Simulation summary

With r²SCAN+rVV10, we obtain for the reaction [C6H6N]* + CoCp2 → C5H5* + [C6H6N]Co(C5H5)* (CoCp2 = bis(cyclopentadienyl)cobalt) at a full inhibitor layer of aniline (bound by aniline → C6H6N* + ½ H2; 1.9 per nm²) on bare (0001) face of ruthenium (slab cell with a surface area of 1.57 nm²) a Bader partial charge on the reacting Ru atom in the transition-state structure of 0.10 e, a Bader partial charge on the reacting N atom in the transition-state structure of -1.17 e and a Bader partial charge on the reacting Co atom in the transition-state structure of 0.77 e.